Calculated properties

Crystal & Symmetry & Functional & Remark & Result \\
\hline
BiInTe & Pnma & DFT (PBEsol) & - & polycrystalline shear modulus in the Voigt-Reuss-Hill approximation 14.03 GPa; isotropic Young's modulus in the Voigt–Reuss–Hill (VRH) scheme 35.38 GPa; ν_H 0.260 \\
Ga₃NiY₃Si₂ & P6̄2m & PET-OMat-S (machine-learned potential) & - & polycrystalline shear modulus in the Voigt-Reuss-Hill approximation 47.30 GPa; isotropic Young's modulus in the Voigt–Reuss–Hill (VRH) scheme 119.4 GPa; stiffness matrix element C11 121.3 GPa; stiffness matrix element C12 55.94 GPa; stiffness matrix element C13 62.94 GPa; stiffness matrix element C33 155.7 GPa \\
Al₉Rh₂Cu₄ & R3 & PET-OMat-S (machine-learned potential) & - & polycrystalline shear modulus in the Voigt-Reuss-Hill approximation 65.34 GPa; isotropic Young's modulus in the Voigt–Reuss–Hill (VRH) scheme 164.5 GPa; highest zone-center phonon frequency of the computed cell 400.7 1/cm; ΔE_mix vs. P3̄m1 Cu₂Al₃ and P3̄m1 Rh₂Al₃ -80.35 meV/atom; ν_H 0.259; longitudinal wave velocity of the polycrystalline aggregate 6.263 km s⁻¹ \\
PtTa₃ & Pm3̄n & r2SCAN meta-GGA & - & polycrystalline shear modulus in the Voigt-Reuss-Hill approximation 107.2 GPa; isotropic Young's modulus in the Voigt–Reuss–Hill (VRH) scheme 280.0 GPa; stiffness matrix element C11 462.1 GPa; stiffness matrix element C12 130.1 GPa; stiffness matrix element C44 79.40 GPa; ν_H 0.306 \\
PbMgSe₂ & R3m & MACE-MPA-0 (machine-learned potential) & - & polycrystalline shear modulus in the Voigt-Reuss-Hill approximation 23.07 GPa; isotropic Young's modulus in the Voigt–Reuss–Hill (VRH) scheme 59.89 GPa; stiffness matrix element C11 73.71 GPa; stiffness matrix element C12 39.20 GPa; stiffness matrix element C13 29.27 GPa; stiffness matrix element C33 103.8 GPa \\
ordered Si₂Se₀.₂₅S₀.₇₅ & Cm & r2SCAN+rVV10 & - & polycrystalline shear modulus in the Voigt-Reuss-Hill approximation 28.92 GPa; isotropic Young's modulus in the Voigt–Reuss–Hill (VRH) scheme 69.92 GPa; ΔE_mix vs. Cmcm Si₂Se and Cmcm Si₂S 0.279 meV/atom; ν_H 0.209 \\
LuCsTe₂ & R3̄m & PET-OMAD-S (machine-learned potential) & - & polycrystalline shear modulus in the Voigt-Reuss-Hill approximation 14.18 GPa; isotropic Young's modulus in the Voigt–Reuss–Hill (VRH) scheme 36.41 GPa; stiffness matrix element C11 43.40 GPa; stiffness matrix element C12 15.44 GPa; stiffness matrix element C13 21.16 GPa; stiffness matrix element C33 53.88 GPa \\
Ca2Pt2SiGe5 & Amm2 & MACE-MPA-0 (machine-learned potential) & - & polycrystalline shear modulus in the Voigt-Reuss-Hill approximation 22.88 GPa; isotropic Young's modulus in the Voigt–Reuss–Hill (VRH) scheme 62.50 GPa; highest zone-center phonon frequency of the computed cell 309.6 1/cm; ν_H 0.366; longitudinal wave velocity of the polycrystalline aggregate 3.886 km s⁻¹; polycrystalline transverse sound velocity 1.789 km s⁻¹ \\
Ga₅InPAs₅ & P1 & SevenNet-0 (machine-learned potential) & - & polycrystalline shear modulus in the Voigt-Reuss-Hill approximation 25.52 GPa; isotropic Young's modulus in the Voigt–Reuss–Hill (VRH) scheme 66.80 GPa; highest zone-center phonon frequency of the computed cell 313.3 1/cm; ΔE_mix vs. Cm Ga₆PAs₅ and Cm In₆PAs₅ 10.41 meV/atom; ν_H 0.309; hardness (Vickers, empirical estimate) 3.853 GPa \\
Nb₂LiNaSe₄ & P3̄m1 & PET-MAD-S 1.6 (machine-learned potential) & - & polycrystalline shear modulus in the Voigt-Reuss-Hill approximation 44.18 GPa; isotropic Young's modulus in the Voigt–Reuss–Hill (VRH) scheme 109.0 GPa; stiffness matrix element C11 142.0 GPa; stiffness matrix element C12 49.96 GPa; stiffness matrix element C13 32.21 GPa; stiffness matrix element C33 109.6 GPa \\
Zn₂CdS₃ & Cmc2₁ & MACE-MPA-0 (machine-learned potential) & - & polycrystalline shear modulus in the Voigt-Reuss-Hill approximation 25.95 GPa; isotropic Young's modulus in the Voigt–Reuss–Hill (VRH) scheme 68.53 GPa; ν_H 0.320; longitudinal wave velocity of the polycrystalline aggregate 4.798 km s⁻¹; polycrystalline transverse sound velocity 2.466 km s⁻¹; elastic Debye temperature θ_D 293.4 K \\
ReLi₂Br₆ & P3̄1m & rVV10 & not the ground state & polycrystalline shear modulus in the Voigt-Reuss-Hill approximation 8.79 GPa; isotropic Young's modulus in the Voigt–Reuss–Hill (VRH) scheme 22.69 GPa; stiffness matrix element C11 43.88 GPa; stiffness matrix element C12 13.00 GPa; stiffness matrix element C13 6.73 GPa; stiffness matrix element C33 27.53 GPa \\